mBEEF run on tetragonal Cd3Mg2S5 in No. 119, at the lattice parameters of Mg2Cd3Se5 finished: computed minimum direct energy gap = 2.188 eV
SevenNet-0 (machine-learned potential) run on Y3Co7Ir2 in R-3m finished: volume = 14.9 Å3/atom